Simulation summary

a-SiC:H with 42 at.% H (modeled as Si40C44H60), one CO2 molecule, diffusion bottleneck in a single cell, Si9C9 ring, centred 1.19 Å from the closest atom of the pristine glass, closest contact C···H at 1.90 Å
functional: transition-state theory on r2SCAN+rVV10
remark: not checked against measurements; the glass is a bond-switching model; for the intact gas, which may also react with the glass; uncertain by an order of magnitude or more; a real film may be far more permeable
cell-specific log10 permeability (mol/(m s Pa), dilute gas, T = 25 °C): -53.2
cell-specific log10 permeability (mol/(m s Pa), dilute gas, T = 200 °C): -39.5
cell-specific log10 permeability (mol/(m s Pa), dilute gas, T = 400 °C): -32.5

methylated silica glass (SiCOH) with three Si atoms per methyl group (simulation cell Si30C10O55H30), one NH3 molecule
functional: transition-state theory on r2SCAN on r2SCAN+rVV10 geometries
remark: not checked against measurements; the glass is a bond-switching model; may hold only below about 10^5 Pa; uncertain by an order of magnitude or more; a real film may be far more permeable; in some cells what the saddle joins is unconfirmed, or a lower path may be missing, or the top is approximate, as no saddle converged
log10 P (P in mol m⁻¹ s⁻¹ Pa⁻¹, dilute gas, 25 °C, median of 5 cells): -23.7

compacted SiO2 glass, one CH4 molecule
functional: transition-state theory on PBE0-D3(BJ) on r2SCAN+rVV10 geometries
remark: not checked against measurements; the glass is a bond-switching model; uncertain by an order of magnitude or more; a real film may be far more permeable
log10 P (P in mol m⁻¹ s⁻¹ Pa⁻¹, dilute gas, 25 °C, median of 5 cells): -62.5
log10 P (P in mol m⁻¹ s⁻¹ Pa⁻¹, dilute gas, 200 °C, median of 5 cells): -45.2
log10 P (P in mol m⁻¹ s⁻¹ Pa⁻¹, dilute gas, 400 °C, median of 5 cells): -36.5
log10 P (P in mol m⁻¹ s⁻¹ Pa⁻¹, dilute gas, 900 °C, median of 5 cells): -27.5

amorphous porous organosilicate (SiCOH) with a 2:3 molar ratio of methyl groups to silicon (Si27C18O45H54 structural model), one H2O molecule, in the limiting constriction of one cell, whose centre lies 2.9 Å from the nearest atom of the undistorted network, shortest contact 2.08 Å for H···O
functional: transition-state theory on r2SCAN+rVV10
remark: this method missed its lab check on average over such films; the glass is a bond-switching model; may hold only below about 10^5 Pa; a lower path may be missing; uncertain by an order of magnitude or more; a real film may be far more permeable
cell-specific log10 permeability (mol/(m s Pa), dilute gas, T = 25 °C): -10.4

hydrogen-free silicon oxycarbide glass with 9 atomic percent carbon (simulated as Si42C10O64), one CO2 molecule, diffusion bottleneck of a single cell, in an Si9O9 ring, centered 2.43 Å from the closest atom of the guest-free glass, closest contact d(C–O) = 2.52 Å
functional: transition-state theory on r2SCAN+rVV10
remark: not checked against measurements; the glass is a bond-switching model; for the intact gas, which may also react with the glass; uncertain by an order of magnitude or more; a real film may be far more permeable
cell-specific log10 permeability (mol/(m s Pa), dilute gas, T = 200 °C): -17.6
cell-specific log10 permeability (mol/(m s Pa), dilute gas, T = 400 °C): -16.9
cell-specific log10 permeability (mol/(m s Pa), dilute gas, T = 900 °C): -16.1

F-doped silicon oxide (SiOF) with 7 at.% F (amorphous Si36F8O68 model), one Ar atom, diffusion bottleneck of a single cell, in an Si7O7 ring, centered 2.01 Å from the closest atom of the guest-free glass, closest contact d(Ar–O) = 2.72 Å
functional: transition-state theory on r2SCAN+rVV10
remark: not checked against measurements; the glass is a bond-switching model; may hold only below about 10^5 Pa; uncertain by an order of magnitude or more; a real film may be far more permeable
cell-specific log10 permeability (mol/(m s Pa), dilute gas, T = 25 °C): -28.0

amorphous SiO2 with one OH group to six Si (modelled as Si36O75H6), one CH4 molecule, at one cell's bottleneck, in a ring of 10 Si and 10 O atoms, centred 0.72 Å from the nearest atom of the undisturbed glass, closest contact H to H 1.77 Å
functional: transition-state theory on r2SCAN+rVV10
remark: not checked against measurements; the glass is a bond-switching model; uncertain by an order of magnitude or more; a real film may be far more permeable
cell-specific log10 permeability (mol/(m s Pa), dilute gas, T = 25 °C): -52.8
cell-specific log10 permeability (mol/(m s Pa), dilute gas, T = 200 °C): -38.9
cell-specific log10 permeability (mol/(m s Pa), dilute gas, T = 400 °C): -31.9

organosilicate glass (SiCOH) with CH2 as a quarter of its bridges (modelled as Si32C16O48H32), one CO molecule
functional: transition-state theory on rev-vdW-DF2 on r2SCAN+rVV10 geometries
remark: not checked against measurements; the glass is a bond-switching model; uncertain by an order of magnitude or more; a real film may be far more permeable; in some cells the top is approximate, as no saddle converged
log10 P (P in mol m⁻¹ s⁻¹ Pa⁻¹, dilute gas, 25 °C, median of 5 cells): -26.6
log10 P (P in mol m⁻¹ s⁻¹ Pa⁻¹, dilute gas, 200 °C, median of 5 cells): -22.3
log10 P (P in mol m⁻¹ s⁻¹ Pa⁻¹, dilute gas, 400 °C, median of 5 cells): -20.0

hydrogenated amorphous silicon carbon nitride (SiCN:H) with 39 at.% H (model composition Si36N22C28H54), one HF molecule, in the limiting constriction of one cell, whose centre lies 1.35 Å from the nearest atom of the undistorted network, shortest contact 1.97 Å for H···N
functional: transition-state theory on r2SCAN+rVV10
remark: not checked against measurements; the glass is a bond-switching model; for the intact gas, which may also react with the glass; what the saddle joins is unconfirmed; the barrier is only a lower bound for its path; a lower path may be missing; uncertain by an order of magnitude or more; a real film may be far more permeable
cell-specific log10 permeability (mol/(m s Pa), dilute gas, T = 200 °C): -20.3
cell-specific log10 permeability (mol/(m s Pa), dilute gas, T = 400 °C): -18.7

organosilicate glass (SiCOH) with one methyl group to each Si (modelled as Si22C22O33H66), one CO molecule
functional: transition-state theory on PBE0-D3(BJ) on r2SCAN+rVV10 geometries
remark: not checked against measurements; the glass is a bond-switching model; may be too low, as a cell with no path isn't counted; uncertain by an order of magnitude or more; a real film may be far more permeable; in some cells a lower path may be missing, or the top is approximate, as no saddle converged, or what the saddle joins is unconfirmed
log10 P (P in mol m⁻¹ s⁻¹ Pa⁻¹, dilute gas, 25 °C, median of 4 cells): -18.3
log10 P (P in mol m⁻¹ s⁻¹ Pa⁻¹, dilute gas, 200 °C, median of 4 cells): -17.0
log10 P (P in mol m⁻¹ s⁻¹ Pa⁻¹, dilute gas, 400 °C, median of 4 cells): -16.3

HfSiO4 (amorphous), one Kr atom
functional: transition-state theory on PBE0-D3(BJ) on r2SCAN+rVV10 geometries
remark: not checked against measurements; a learned potential made the glass; uncertain by an order of magnitude or more; a real film may be far more permeable; in some cells the top is approximate, as no saddle converged
log10 P (P in mol m⁻¹ s⁻¹ Pa⁻¹, dilute gas, 25 °C, median of 5 cells): -59.9
log10 P (P in mol m⁻¹ s⁻¹ Pa⁻¹, dilute gas, 200 °C, median of 5 cells): -43.1
log10 P (P in mol m⁻¹ s⁻¹ Pa⁻¹, dilute gas, 400 °C, median of 5 cells): -34.5
log10 P (P in mol m⁻¹ s⁻¹ Pa⁻¹, dilute gas, 900 °C, median of 5 cells): -25.9

amorphous SiBCN with 8% H (modelled as Si28B24N54C8H10), one N2 molecule, at one cell's bottleneck, in a ring of 3 Si, 2 B, 1 C and 4 N atoms, centred 1.17 Å from the nearest atom of the undisturbed glass, closest contact N to N 2.26 Å
functional: transition-state theory on r2SCAN+rVV10
remark: not checked against measurements; the glass is a bond-switching model; for the intact gas, which may also react with the glass; counted from a lower form of the glass; uncertain by an order of magnitude or more; a real film may be far more permeable
cell-specific log10 permeability (mol/(m s Pa), dilute gas, T = 25 °C): -86.4
cell-specific log10 permeability (mol/(m s Pa), dilute gas, T = 200 °C): -60.3
cell-specific log10 permeability (mol/(m s Pa), dilute gas, T = 400 °C): -47.1

hydrogenated amorphous silicon carbonitride (SiCN:H) with 21% H (modelled as Si46N32C26H28), one HF molecule, at one cell's bottleneck, in a ring of 9 Si, 4 C and 5 N atoms, centred 1.35 Å from the nearest atom of the undisturbed glass, closest contact H to H 1.80 Å
functional: transition-state theory on r2SCAN+rVV10
remark: not checked against measurements; the glass is a bond-switching model; for the intact gas, which may also react with the glass; uncertain by an order of magnitude or more; a real film may be far more permeable
cell-specific log10 permeability (mol/(m s Pa), dilute gas, T = 200 °C): -25.1
cell-specific log10 permeability (mol/(m s Pa), dilute gas, T = 400 °C): -22.2

sp²-bonded amorphous BN, one N2 molecule, at one cell's bottleneck, in a ring of 8 B and 8 N atoms, centred 2.1 Å from the nearest atom of the undisturbed glass, closest contact N to B 1.97 Å
functional: transition-state theory on r2SCAN+rVV10
remark: not checked against measurements; the glass is a bond-switching model; for the intact gas, which may also react with the glass; uncertain by an order of magnitude or more; a real film may be far more permeable
cell-specific log10 permeability (mol/(m s Pa), dilute gas, T = 25 °C): -43.5
cell-specific log10 permeability (mol/(m s Pa), dilute gas, T = 200 °C): -33.1
cell-specific log10 permeability (mol/(m s Pa), dilute gas, T = 400 °C): -27.8

Si32P4O74 model of phosphosilicate glass with one phosphorus atom per eight silicon atoms, one NH3 molecule, in the ring of 7 Si, 2 P and 9 O forming one cell's limiting constriction, whose centre lies 2.32 Å from the nearest atom of the undistorted network, shortest contact 2.05 Å for H···O
functional: transition-state theory on r2SCAN+rVV10
remark: not checked against measurements; the glass is a bond-switching model; uncertain by an order of magnitude or more; a real film may be far more permeable
cell-specific log10 permeability (mol/(m s Pa), dilute gas, T = 200 °C): -17.3
cell-specific log10 permeability (mol/(m s Pa), dilute gas, T = 400 °C): -16.7
cell-specific log10 permeability (mol/(m s Pa), dilute gas, T = 900 °C): -15.9

hydrogenated silicon nitride glass (SiN:H, H atomic fraction 20%) represented by Si44N62H26, one CH4 molecule, passing through one cell's bottleneck ring (6 Si, 6 N), centered 1.58 Å from the nearest glass atom before insertion, nearest contact H···H = 1.75 Å
functional: transition-state theory on r2SCAN+rVV10
remark: not checked against measurements; the glass is a bond-switching model; uncertain by an order of magnitude or more; a real film may be far more permeable
cell-specific log10 permeability (mol/(m s Pa), dilute gas, T = 25 °C): -90.3
cell-specific log10 permeability (mol/(m s Pa), dilute gas, T = 200 °C): -62.7
cell-specific log10 permeability (mol/(m s Pa), dilute gas, T = 400 °C): -48.8